Calculated properties

Sc4AsTe3 in Cmmm
functional: r2SCAN meta-GGA
enthalpy of formation: -1.4 eV per atom

NbSc<sub>4</sub>S<sub>8</sub> in R-3m
functional: r2SCAN meta-GGA
shear modulus μ: 45 GPa
modulus of elasticity: 110 GPa

Cu<sub>5</sub>O<sub>4</sub>F in P-1
functional: HSE06 hybrid DFT
enthalpy of formation: -0.8 eV per atom

KLiLa5MoTc4O18 in P1
functional: HSE06 hybrid DFT
theoretical minimum vertical gap between the valence and conduction bands: 1.63 eV
calculated density: 6.72 g/cm3
signed distance to the hull of all other phases (positive above): 32 meV per atom